First-principles data

- tin monoxide (Iba2): DFT-r2SCAN CBM effective mass 0.51 mₑ
- In₃I₂Cl (Cmcm): r2SCAN+rVV10 CBM effective mass 0.32 mₑ
- In₂Te₂S (Cc): r2SCAN+rVV10 CBM effective mass 0.19 mₑ
- Pb₂GaNbO₆ (Cmc2₁): DFT-r2SCAN CBM effective mass 1.89 mₑ
- NaLiZnS₂ (P3m1): DFT-r2SCAN CBM effective mass 0.25 mₑ
- MnSbTe2I (P3m1): r2SCAN+rVV10 CBM effective mass 0.34 mₑ
- Ra₂SnO₄ (I4/mmm): DFT-r2SCAN CBM effective mass 0.33 mₑ
- NbS2Cl2 (C2/m): DFT-r2SCAN CBM effective mass 1.90 mₑ
- LiCaSb (Pnma): r2SCAN, without spin-orbit coupling CBM effective mass 0.51 mₑ
- Si₃P₂ (P3m1): DFT-r2SCAN CBM effective mass 0.40 mₑ
- alpha-gallium germanium telluride: r2SCAN+rVV10 CBM effective mass 0.21 mₑ
- BaAg₂Se₂ (I4₁/amd): r2SCAN+rVV10 CBM effective mass 0.43 mₑ